Computed values

crystal & system & method & remark & mean O 1s binding energy shift in the initial-state approximation, relative to the same atoms without the defect [eV] \\
\hline
InGaZnO4 in the amorphous phase & 16 O atoms (those within 4 Å of the defect) at an O vacancy holding one H (charge -1; as H on metal; the missing O was bonded to 1 In and 2 Ga; nearest metals Ga at 1.5 Å, Zn at 1.6 Å, Zn at 2.3 Å, Ga at 2.5 Å and Ga at 3.0 Å) & r2SCAN & not checked against measurements; a learned potential made the glass; metals trap two of the electrons, and in HSE06 such forms are almost never as stable as charge +1; without the cell's charged background, about 0.2 eV higher per unit of positive charge & 0.04 \\